First-principles data

Crystal; Symmetry; System; Method; Result
KAuS; Cmcm; temperature: 300, carriers: holes, doping: 19; r2SCAN; "AMSET-calculated p-type mobility at 300 K along the axis with the second-highest mobility 2 cm² V⁻¹ s⁻¹; ratio of POP to total scattering rate for holes in the pristine crystal at T = 300 K 99 %; hole drift mobility μ computed using AMSET at a carrier density of 10¹⁹ cm⁻³ and 300 K 8 cm² V⁻¹ s⁻¹; AMSET-predicted p-type electrical conductivity at a carrier density of 10¹⁹ cm⁻³ and T = 300 K 12 S/cm; peak p-type ZT at 300 K with an assumed lattice thermal conductivity 0.12; deformation potential constant for holes 1.0 eV"
Ba4Hf3PoO12; I4/m; temperature: 300, carriers: holes, doping: 19; r2SCAN; "AMSET-calculated p-type mobility at 300 K along the axis with the second-highest mobility 58 cm² V⁻¹ s⁻¹; ratio of POP to total scattering rate for holes in the pristine crystal at T = 300 K 95 %; Fröhlich scattering rate for holes in the pristine material at 300 K 62.6 per ps; hole drift mobility μ computed using AMSET at a carrier density of 10¹⁹ cm⁻³ and 300 K 59 cm² V⁻¹ s⁻¹; AMSET-predicted p-type electrical conductivity at a carrier density of 10¹⁹ cm⁻³ and T = 300 K 95 S/cm; peak p-type ZT at 300 K with an assumed lattice thermal conductivity 0.51"